First-principles data

KTlPb2S3 [P21/m] / r²SCAN+rVV10 / volumetric mass density 6.18 g/cm3 / cohesive energy per atom 3.40 eV/atom
MgZn2S3 [Cmc21] / hybrid DFT (HSE06) / computed energy band gap 3.83 eV